DFT results

We ran r²SCAN on HSE06 geometries on the C(O)-H(i) complex in bixbyite indium sesquioxide in Ia-3 (charge 0, spin 1/2, about C1 symmetry, nucleus: In with 5 O at 2.12 to 2.22 Å, 1 H at 2.21 Å and 1 C at 2.48 Å, 2.48 Å from the atom with the most spin) (remark: this charge is never the stable one; the isotropic part lacks core polarization) and found that its Fermi contact hyperfine parameter a of ¹¹⁵In is -1.27 MHz and its anisotropic ¹¹⁵In hyperfine interaction constant b (A∥ = a + 2b) is 21.9 MHz.